formula & space group & measured & theory & result \\
\hline
Cu3AlO6 & R-3m & - & r²SCAN & density 4.00 g/cm³; energy above competing phases 147 meV/atom; cohesive energy 4.38 eV/atom \\
monoclinic Cu$_8$Cr$_4$Ge$_3$O$_{16}$ & P2/m, monoclinic & - & r2SCAN+U & density 5.80 g/cm³; energy above competing phases 29 meV/atom \\
monoclinic Mg$_2$ZrAu & C2/m, monoclinic & - & r²SCAN & density 6.76 g/cm³; energy above competing phases 82 meV/atom; cohesive energy 3.47 eV/atom; states at Fermi level 0.45 per eV per atom \\
triclinic MnFeF$_6$ & P-1, triclinic & - & r2SCAN+U & density 3.76 g/cm³; energy above competing phases 22 meV/atom \\
monoclinic ZrNbWN$_5$ & C2/m, monoclinic & - & r²SCAN & density 6.92 g/cm³; cohesive energy 6.56 eV/atom \\
monoclinic Ba$_2$AgC & C2/m, monoclinic & - & r²SCAN & density 4.23 g/cm³; energy above competing phases 48 meV/atom; cohesive energy 3.78 eV/atom; states at Fermi level 0.58 per eV per atom \\
tetragonal LuVRu$_4$Sn$_2$ & P4/mmm, tetragonal & - & r²SCAN & density 11.30 g/cm³; energy above competing phases -48 meV/atom; cohesive energy 5.52 eV/atom; states at Fermi level 0.07 per eV per atom \\
orthorhombic Hf$_2$Ga$_3$ & Fdd2, orthorhombic & - & r²SCAN & density 10.82 g/cm³; cohesive energy 4.81 eV/atom; states at Fermi level 0.419 per eV per atom \\
InVO3 & P-1 & - & r2SCAN+U & density 6.04 g/cm³; energy above competing phases 34 meV/atom \\
ZnTa2N4 & P41212 & - & r²SCAN & density 9.62 g/cm³; cohesive energy 6.21 eV/atom \\
tetragonal CuO & P4$_2$/mmc, tetragonal & CuO (C2/c): density = 6.45 g/cm³ (298 K) & r2SCAN+U+rVV10 & density 6.18 g/cm³; energy above competing phases 14 meV/atom \\
trigonal HfTiSe$_3$ & P-31m, trigonal & - & r2SCAN+rVV10 & density 7.05 g/cm³; energy above competing phases 22 meV/atom; cohesive energy 5.37 eV/atom; states at Fermi level 0.40 per eV per atom \\
tetragonal CaTi$_2$O$_4$ & I4$_1$/a, tetragonal & - & r2SCAN+U & density 3.75 g/cm³; energy above competing phases 72 meV/atom \\
monoclinic InTaO & C2/m, monoclinic & - & r²SCAN & density 10.15 g/cm³; energy above competing phases 95 meV/atom; cohesive energy 5.76 eV/atom; states at Fermi level 0.37 per eV per atom \\
monoclinic Ni$_3$GeO$_5$ & P2$_1$, monoclinic & - & r2SCAN+U & density 5.40 g/cm³; energy above competing phases 167 meV/atom \\
NdFeTe3 & Cmcm & - & r2SCAN+rVV10 & density 6.03 g/cm³; energy above competing phases 212 meV/atom; states at Fermi level 0.25 per eV per atom \\
tetragonal YNbO4 & I41/a & density = 5.7 g/cm³ (fergusonite, tetragonal, natural mineral) & r²SCAN & density 5.50 g/cm³; energy above competing phases -110 meV/atom; cohesive energy 7.11 eV/atom \\
monoclinic KFeS$_2$ & C2/c, monoclinic & density = 2.66 g/cm³ (X-ray density, X-ray diffraction) & r²SCAN & density 2.64 g/cm³; energy above competing phases -57 meV/atom; cohesive energy 3.90 eV/atom \\
monoclinic RuTa$_2$O$_7$ & P2$_1$/c, monoclinic & - & r2SCAN+rVV10 & density 8.41 g/cm³; energy above competing phases 19 meV/atom; cohesive energy 6.88 eV/atom \\
orthorhombic Ba$_3$Sb$_2$ & Pnma, orthorhombic & - & r2SCAN+rVV10 & density 5.00 g/cm³; energy above competing phases 20 meV/atom; cohesive energy 3.73 eV/atom \\
NiSbO(PO4) & C2/c & - & r2SCAN+U+rVV10 & density 5.16 g/cm³; energy above competing phases 3 meV/atom \\
BaWCu2 & P-3m1 & - & r²SCAN & density 7.79 g/cm³; energy above competing phases 67 meV/atom; cohesive energy 4.41 eV/atom; states at Fermi level 0.52 per eV per atom \\
triclinic Ag$_3$B$_2$ & P-1, triclinic & - & r²SCAN & density 8.59 g/cm³; energy above competing phases 96 meV/atom; cohesive energy 4.10 eV/atom; states at Fermi level 0.19 per eV per atom \\
cubic HfCo$_2$Be & Fm-3m, cubic & - & r²SCAN & density 10.32 g/cm³; energy above competing phases 155 meV/atom; cohesive energy 5.10 eV/atom; states at Fermi level 0.30 per eV per atom \\